DFT results

Formula; Space group; System; Functional; Remark; Result
hydroxylated α-Al2O3(1-102), with 4.1 terminal OH and 4.1 bridging OH per nm²; -; N atom (bonded to 2 C, and to Al of the surface) of intact adsorbed pyridine, coverage 0.82 per nm²; r²SCAN on r²SCAN+rVV10 geometries; -; "ground-state Bader charge of N -1.45 e; final-state partial charge on N from Bader analysis, including the charge of the core hole -1.27 e; core-hole-induced increase in the adsorbate's Bader electron count (overestimates CT) 0.17"
Sn at the coincidence interface of Mo(110) with N-terminated TiN(111); -; one solute atom per 0.98 nm², matched at 14:13 surface cells, rotated by 0.8°, TiN strained by 0.2% and -2.7%; GGA-PBEsol; "not checked against measurements; an idealized interface, with no sites tried inside the TiN"; impurity segregation energy from substitutional solution in bulk molybdenum, energetically most favourable site (negative if bound) -0.39 eV
Se-substituted 2H-MoTe2 (P63/mmc, 2.08% of Te replaced, N_Se = 5.4×10²⁰ cm⁻³); -; layered bulk, neutral dopants in a periodic supercell, undoped r2SCAN+rVV10 lattice parameters, without SOC; r²SCAN on r²SCAN+rVV10 geometries; not checked against measurements; "relative conduction band velocity at EF assuming one electron per dopant (doped over undoped, with the dopant-array band-folding correction) 0.99; Bloch spectral weight of the unfolded CB where EF would lie if each dopant donated one electron 97 %; fraction of conduction-band weight on selenium at the level one electron per dopant would fill to 0.4 %; percentage contribution of the replaced atom to the undoped conduction band, at the level it would fill to if each dopant gave one electron 0.5 %"
ZnF2 (110); -; reaction Zn(PEt3)* + 2 F* → Zn vacancy + ZnF2(PEt3)(g) at a top Zn atom (originally bonded to 5 F), periodic surface cell, 1.65 nm² in area; rev-vdW-DF2//r²SCAN+rVV10; not checked against measurements; desorption energy of the volatile etch product 3.96 eV
amorphous Ga-Zn-O with Ga:Zn = 1:5; -; "O atom (bonded to 1 Ga and 3 Zn; 2.79 Å from the defect) at an O vacancy holding two H (charge +2; as one H on metal and a hydroxyl; the missing O was bonded to 4 Zn; nearest metals Zn at 1.9 Å, Zn at 1.9 Å, Zn at 2.3 Å, Zn at 2.9 Å and Zn at 3.1 Å)"; r2SCAN meta-GGA; "such values missed their lab check; a learned potential made the glass"; "¹⁷O NMR quadrupolar coupling parameter C_Q 4.52 MHz; ηQ 0.41"
Cu; Fm-3m; substitutional-interstitial V-O pair (V on the Cu site), 108-atom host supercell; r2SCAN meta-GGA; not checked against measurements; maximum binding energy among the configurations examined (attraction positive) 1.037 eV
wurtzite InN; -; Si_{N}; DD-RSH-CAM; "an unsure finite-size correction; a charge may not be stable; this method missed its lab check"; "(5+/4+) thermodynamic transition level above the valence band edge 0.20 eV; (5+/4+) thermodynamic transition level below the conduction band edge 0.48 eV"
amorphous In-Zn-O with In:Zn = 5:1; -; "In atom (bonded to 6 O; 3.57 Å from the defect) at interstitial H (charge -1; as H on metal; nearest metals Zn at 1.7 Å, In at 1.9 Å, In at 2.3 Å, In at 3.1 Å and In at 3.4 Å)"; r2SCAN meta-GGA; "such values missed their lab check, which had only other elements; a learned potential made the glass; usually not the lowest form at this charge"; "C_Q (e²qQ/h) of ¹¹⁵In 168 MHz; ηQ 0.68"
bilayer of GaSe-type GaInS2 (S-Ga-In-S from the bottom) on SnSe2 in AbC BaaB stacking; -; atomic planes listed from the bottom, A/B/C for anions, layers strained to share one in-plane unit cell; optB86b-vdW; not checked against measurements; "potential step ΔV (upper minus lower vacuum) -320.3 mV; interlayer shear mode frequency in the rigid-layer approximation 14.9 1/cm; out-of-plane rigid-layer mode frequency 26.2 1/cm"
monoclinic ZrO2; P21/c; N_{O}-Mg_{Zr} associate, lowest-energy structure taken separately for each charge; r2SCAN meta-GGA; not checked against measurements; "lowest of the three principal elastic dipole components, charge +1, Fermi level pinned to the VBM (positive = lattice dilation) -2.7 eV; intermediate principal value of the elastic dipole tensor (positive = expansive) for charge state +1, Fermi level at the VBM 3.7 eV; largest principal value of the elastic dipole tensor in charge state +1 with the Fermi level at the VBM (positive for lattice expansion) 8.9 eV"
WC; P-6m2; V_W–N complex, N coordinated by 5 W and 1 C, host C displaced from the lattice sites; RPBE on rescaled r²SCAN geometries; not checked against measurements; "binding energy Eb between the vacancy and the N interstitial (zero-point vibrations omitted, positive if binding is favourable) 4.13 eV; N–vacancy binding energy (relative to interstitial N, positive for attraction, with r2SCAN ZPE correction) 4.19 eV"
vitreous HfSiO4; -; reaction Si-O + CH3OH → Si-OCH3 + H-O of one molecule with one Si-O bond, post-reaction structure for one representative 1.63 Å bond, target Si linked to 4 O, leaving-group O linked to 1 Si and 1 Hf at 137° to that bond; r²SCAN+rVV10; "a learned potential made the glass; other bonds change too; the attacked bond doesn't fully break"; "distance between the attacked Si and the leaving O 1.76 angstrom; Si–O distance (attacked atom to the molecule's O) 1.92 angstrom; O–H distance (O from the molecule, H the transferred atom) 2.80 angstrom; d(O_leaving–H_transferred) 1.01 angstrom"
CH3CH2I(ads) → CH3CHI(ads) + H(ads) on Ru(0001) at a F precoverage of 11.8 nm⁻²; -; slab area 1.02 × 10⁻¹⁴ cm² per cell; optB88-vdW//rev-vdW-DF2; "the same calculation in rev-vdW-DF2 missed its lab check on clean surfaces' barriers; the barrier may be far too high, as the path may not begin at the reactant's lowest pose"; "activation barrier relative to the adsorbed reactant 1.92 eV; reverse Ea relative to isolated adsorbed products 0.23 eV; transition-state level on the energy profile, with the gas-phase reactant as zero 0.47 eV"
Ni; Fm-3m; freestanding nanowire (growth direction [111], diameter 0.47 nm), 10-atom repeat unit; r²SCAN on rescaled PBEsol geometries; a lower magnetic state may have been missed; "highest atom-resolved magnetic moment 0.99 Bohr magnetons; min. on-site moment μ_min (negative if antiparallel to μ_max) 0.84 Bohr magnetons; summed site magnetic moments Σm_i per 10-atom cell 9.10 Bohr magnetons"
OH-terminated α-cristobalite SiO2(101) bearing 4.9 single Si–OH groups per square nanometer; -; "Br atom (bonded to Ta; Br-Ta 2.40 Å) of intact adsorbed TaBr5, coverage 0.61 × 10¹⁴ cm⁻²"; HSE06 ΔSCF on r²SCAN+rVV10 geometries; its lab check passed, but had no case like this; Br 3d5/2 core-level binding energy (CLBE, from the surface's pre-adsorption vacuum level, aligned to one measured peak) 75.28 eV
the aqueous conversion of [Pd(CH2N5)(CH3N5)(OH)(H2O)] (square planar, singlet, ligand bound by 2 ring N, protonated at ring N) to [Pd(CH2N5)2(H2O)2] (square planar, singlet, ligand bound by 2 ring N); -; "balanced by liquid water; ligand, in any protonation state: 5-aminotetrazolate"; PBE0-D3(BJ)/SMD//B3LYP-D4 with no outer waters; not checked against measurements; change in standard Gibbs free energy at 25 °C 1.8 kJ mol⁻¹
vitreous Y2O3; -; one N2 molecule, at one cell's bottleneck, in a ring of 4 Y and 4 O atoms, centred 1.4 Å from the nearest atom of the undisturbed glass, closest contact N to O 2.30 Å, at the transition state; r²SCAN+rVV10; "a learned potential made the glass; bonds of the glass change; one of the path's saddles is unconfirmed, so the barrier may be too low; a lower path may be missing"; "highest harmonic frequency of the guest (host atoms fixed) 2250 1/cm; 2nd highest harmonic eigenfrequency of the guest with the glass immobilised 410 1/cm; 3rd highest harmonic normal-mode frequency of the gas species with the glass network fixed 380 1/cm; 4th largest harmonic wavenumber of the guest species with the host immobilized 260 1/cm; 5th largest harmonic wavenumber of the guest species with the host immobilized 190 1/cm"
uncovered In0.5Ga0.5As (110) crystal face; -; etch step CH2F2(g) → CH2F (on 1 As) + F (on 1 Ga) (CH2F2 breaking its C-F bond), simulation box with 1.46 nm² in-plane area; r²SCAN+rVV10; the alloy is an ordered stand-in; "difference in outward supercell dipole between the transition state and the starting surface (TS minus surface) -0.04 e Å; change in outward dipole moment per cell from the initial surface to the adsorbed products -0.30 e Å"
RuSi; Pm-3m; Ta migration by the vacancy mechanism, on Ru's site, paired with a vacancy of Ru; optB86b-vdW on r²SCAN geometries; not checked against measurements; solute–vacancy binding energy (positive = attractive) -0.04 eV
rutile SnO2; P42/mnm; Pt on Sn's site, in its lowest form at each charge; r2SCAN meta-GGA; not checked against measurements; "lowest principal value of the force dipole tensor at defect charge q = 0 (positive when it dilates the crystal) -5.1 eV; second-largest principal component of the elastic dipole tensor for charge state 0 (positive if the defect expands the lattice) -4.1 eV; P1 in the 0 charge state (elastic dipole principal values ordered P1 ≥ P2 ≥ P3, positive for dilatation of the crystal) -3.5 eV"
zinc-blende GaSb; F-43m; Be on Ga's site, in the growth that favours it most, with chemical potentials relative to the elements of 0 eV for Be and -0.42 eV for Ga; r²SCAN+rVV10 with HSE06 band edges + a hydrogenic model with r²SCAN's band mass; "an unsure finite-size correction; not checked against measurements"; defect formation energy ΔHD,q (q = 0, EF = EV) 0.38 eV
reaction Ir(cod)(Cp)* → Ir(Cp)* + cod* on Ir(211) precovered with 5.5 H per nm²; -; 1.82 nm² cell, cod: 1,5-cyclooctadiene; optB88-vdW//rev-vdW-DF2; "the same calculation in rev-vdW-DF2 missed its lab check on clean surfaces' barriers; the barrier may be far too high, as the path may not begin at the reactant's lowest pose; DFT didn't follow the whole path"; transition-state level on the energy profile, with the gas-phase reactant as zero -0.95 eV
AlAs; F-43m; PKA on the As sublattice, struck atom coordinated to 4 Al, 144 atoms per cell, 0 K, momentum transfer along [-0.08 -1 -0.75], 33° off the direction to a bonded atom, As lying 4.0 Å downrange at a lateral offset of 0.6 Å; r²SCAN molecular dynamics; -; "maximum PKA displacement at a recoil energy of 6.91 eV 1.61 angstrom; maximum PKA displacement at a recoil energy of 8.29 eV 1.86 angstrom; maximum PKA displacement at a recoil energy of 9.95 eV 2.17 angstrom; maximum PKA displacement at a recoil energy of 11.9 eV 2.59 angstrom; maximum PKA displacement at a recoil energy of 14.3 eV 3.41 angstrom; maximum PKA displacement at a recoil energy of 17.2 eV 3.64 angstrom"
amorphous In-Ga-Zn oxide (In:Ga:Zn = 1:4:1); -; "O atom (bonded to 3 In; 2.69 Å from the defect) at an O vacancy (charge 0; the missing O was bonded to 3 In and 1 Ga; nearest metals Ga at 1.6 Å, In at 1.8 Å, In at 2.6 Å, In at 2.7 Å and Ga at 3.2 Å)"; HSE06 on r²SCAN geometries; "such values missed their lab check; a learned potential made the glass"; ¹⁷O NMR quadrupolar coupling parameter C_Q 4.88 MHz
amorphous mixed oxide of indium, gallium and zinc in the atomic proportions 5:1:6; -; O atom (bonded to 3 In and 1 Zn at 2.00 to 2.21 Å), sample 5, generated by quenching, no defect introduced; LAK on r²SCAN geometries; "such values missed their lab check; a learned potential made the glass"; ¹⁷O NMR quadrupolar coupling parameter C_Q -2.42 MHz
amorphous mixed oxide of indium, gallium and zinc in the atomic proportions 2:1:2; -; "Zn atom (bonded to 4 O; 3.95 Å from the defect) at an O vacancy holding one H (charge -1; as H on metal; the missing O was bonded to 1 In, 1 Ga and 1 Zn; nearest metals Ga at 1.5 Å, Zn at 1.9 Å, In at 2.0 Å, Zn at 3.4 Å and Zn at 3.7 Å)"; HSE06 on r²SCAN geometries; "such values missed their lab check; a learned potential made the glass; it may ionize in a larger cell; metals trap two of the electrons, and in HSE06 such forms are almost never as stable as charge +1"; ⁶⁷Zn C_Q -26.1 MHz
cubic BN; -; Pd_{i}, chemical potentials referenced to the elemental phases; HSE06 hybrid DFT; "a lower state may be missing; a hybrid suits this metal reservoir poorly; not checked against measurements"; "defect formation energy ΔHD,q (q = +3, EF = EV) 13.07 eV; defect formation energy ΔHD,q (q = +2, EF = EV) 13.57 eV"
A-La2O3; -; V_{O}-Zr_{La} associate, charge -2, spin 3/2, on the O site with 4 La at a mean 2.39 Å, about C3v symmetry, nucleus: La with 7 O at 2.39 to 2.79 Å, 3.87 Å from the atom with the most spin, mean of 3 alike; r²SCAN on HSE06 geometries; "hardly checked against measurements for such a metal; the orbital term is left out, and may be large; the isotropic part lacks core polarization"; "A_iso(¹³⁹La) 0.85 MHz; lanthanum-139 axial hyperfine parameter b (with A∥ = a + 2b) 0.61 MHz"
Mo(110), with half a layer of O in threefold hollows (2×1); -; "C atom (in C3H8N; bonded to 3 H and C) of reacted Hf(NEtMe)4 (split into C9H24HfN3 (on Mo and O) and C3H8N (on Mo)), coverage 0.55 per nm²"; r²SCAN ΔSCF on r²SCAN+rVV10 geometries; "its lab check passed, but had no case like this; other products may be lower"; C 1s binding energy (referenced to the Fermi level, calibrated to one measured line) 284.71 eV
zinc-blende InP; F-43m; In on P's site, net spin 2 μB at charge +2 and 3 μB at charge +1; DD-r²SCAN; "the spin is unsure; from an extrapolated curve; such barriers missed their lab check, and real ones can be far lower"; classical electron-capture energy barrier from the crossing of the configuration-coordinate curves, initial charge +2 0.28 eV
HfZrO4; Cmmm; Cr on Zr's site; DD-RSH-CAM; "less sure for a partly filled d or f shell; this method missed its lab check"; "(2+/−) thermodynamic transition level above the valence band edge 1.47 eV; (2+/−) thermodynamic transition level below the conduction band edge 5.05 eV; (−/2−) thermodynamic transition level above the valence band edge 5.13 eV; (−/2−) thermodynamic transition level below the conduction band edge 1.39 eV"
antiparallel bilayer of CdI2-type ZnCl2 sliding from AbC AcB to AbC BaC stacking; -; site order: bottom to top, uppercase = anion; optB86b-vdW; "not checked against measurements; this method probably binds layers somewhat too strongly"; "interlayer E_bind 16.94 meV/Å^2; barrier to relative in-plane translation of the layers 10.04 meV per unit cell; areal sliding energy barrier 0.926 meV/Å^2"